Computed values

Formula  Space group  Case  Theory  Remark  Result
4H-SiC  P63mc  Ti on Si's site next to a vacancy of Si, 4H polytype, charge -2, spin 1, on the hexagonal site of Si and the quasi-cubic site of Si, about Cs symmetry, nucleus: Si with 4 C at 1.83 to 1.91 Å, 1.83 Å from the atom with the most spin, mean of 2 alike, the 2nd highest in isotropic coupling's size of 3 such  DD-PBE0 on HSE06 geometries  -  site spin magnetisation (Voronoi-cell integration) 0.009 electrons
gaseous IrF5  -  name: iridium pentafluoride  r2SCAN-D4//ωB97X-D3(BJ)  not checked against measurements; includes a large, rough spin-orbit shift  IP_vert 11.63 eV; adiabatic ionization potential 11.48 eV